With HSE06, we obtain for the B<sub>i</sub> defect in monoclinic hafnium oxide in P2<sub>1</sub>/c (charge -2, spin 1/2, about C1 symmetry, nucleus: Hf with 7 O at 2.03 to 2.29 Å and 1 B at 2.55 Å, 2.55 Å from the atom with the most spin) (remark: hardly checked against measurements for such a metal; this charge is never the stable one; the orbital term is left out, and may be large; the isotropic part lacks core polarization) a principal component of A(¹⁷⁷Hf) with the smallest absolute value of 3.26 MHz, a ¹⁷⁷Hf HFC principal value A<sub>ii</sub> (second largest in magnitude) of -6.11 MHz and a hafnium-177 hyperfine interaction tensor eigenvalue farthest from zero of -12.1 MHz.